When the C_O-H complex near the amorphous Al2O3/bixbyite In2O3(001) interface (2.5 Å away from interface 1, within the bixbyite In2O3) is calculated with TASK (remark: one site in one model; a metastable level in HSE06; includes a wider rearrangement of the stack; the same calculation in HSE06 missed its lab check), the charge-transition level (+2/+1) above the valence band edge of bixbyite In2O3 is 1.56 eV and the charge-transition level (+1/0) above the valence band edge of bixbyite In2O3 is 1.82 eV.